{"formula": "LiBaBi", "sg": "P-62m", "case": "+2% uniaxial strain along [0001], other dimensions held", "xc": "PBE+D3", "remark": "without LO-TO splitting", "top optical phonon [cm⁻¹]": 247}
{"formula": "orthorhombic GaInPAs", "sg": "Pmm2, orthorhombic", "xc": "MACE-MPA-0 (machine-learned potential)", "remark": "without LO-TO splitting", "top optical phonon [cm⁻¹]": 309}
{"formula": "PtSSe", "case": "2D form, under an in-plane biaxial strain of +1.6%", "xc": "rev-vdW-DF2", "remark": "without LO-TO splitting", "top optical phonon [cm⁻¹]": 311}
{"formula": "tetragonal yttrium aluminum nitride (YAlN2)", "sg": "I4_1/amd, tetragonal", "xc": "GGA-PBE", "remark": "without LO-TO splitting", "top optical phonon [cm⁻¹]": 629}
{"formula": "orthorhombic Zn4SSe2Te", "sg": "Amm2, orthorhombic", "xc": "PET-OMAD-S (machine-learned potential)", "remark": "without LO-TO splitting", "top optical phonon [cm⁻¹]": 280}
{"formula": "rhombohedral MgGeN2", "sg": "R-3m, rhombohedral", "case": "+0.8% uniaxial deformation along [0001]", "xc": "GGA-PBE", "remark": "without LO-TO splitting", "top optical phonon [cm⁻¹]": 646}
{"formula": "monoclinic indium gallium aluminum phosphide (In3Ga2AlP6)", "sg": "Cm, monoclinic", "xc": "MACE-MPA-0 (machine-learned potential)", "remark": "without LO-TO splitting", "top optical phonon [cm⁻¹]": 402}
{"formula": "tetragonal CuLaOSe", "sg": "P4/nmm, tetragonal", "case": "(001) biaxial strain, ε = +1%", "xc": "GGA-PBEsol", "remark": "without LO-TO splitting", "top optical phonon [cm⁻¹]": 428}
{"formula": "LiCuBr2", "sg": "P-4m2", "case": "+1.5% biaxial strain in the (001) plane, other dimensions held", "xc": "PBE+D3(BJ)", "remark": "without LO-TO splitting", "top optical phonon [cm⁻¹]": 330}
{"formula": "HfZrO4", "sg": "P-4m2", "xc": "GGA-PBE", "remark": "without LO-TO splitting", "top optical phonon [cm⁻¹]": 647}
{"formula": "Li2TaNbO6", "sg": "Pmm2", "xc": "MACE-MPA-0 (machine-learned potential)", "remark": "without LO-TO splitting", "top optical phonon [cm⁻¹]": 842}
{"formula": "rhombohedral scandium titanium bismuth oxide (Sc2TiBiO6)", "sg": "R3, rhombohedral", "xc": "MACE-MPA-0 (machine-learned potential)", "remark": "without LO-TO splitting", "top optical phonon [cm⁻¹]": 563}
{"formula": "Ru3NiSi8", "sg": "Pmmm", "xc": "MACE-MPA-0 (machine-learned potential)", "remark": "doubtful: it relaxed to a cell whose proportions differ from the given one's by over 8%; without LO-TO splitting", "top optical phonon [cm⁻¹]": 395}
{"formula": "orthorhombic strontium lead titanium oxide (SrPbTi2O6)", "sg": "Pmm2, orthorhombic", "case": "sheared by +3% between the [001] and [100] axes", "xc": "GGA-PBEsol", "remark": "without LO-TO splitting", "top optical phonon [cm⁻¹]": 717}
{"formula": "hexagonal intermetallic ScAu2", "sg": "P6/mmm, hexagonal", "case": "P = 3 GPa", "xc": "GGA-PBEsol", "remark": "without LO-TO splitting", "top optical phonon [cm⁻¹]": 172}
{"formula": "trigonal cadmium copper oxide (CdCuO2)", "sg": "P3m1, trigonal", "xc": "PET-OMat-S (machine-learned potential)", "remark": "without LO-TO splitting", "top optical phonon [cm⁻¹]": 548}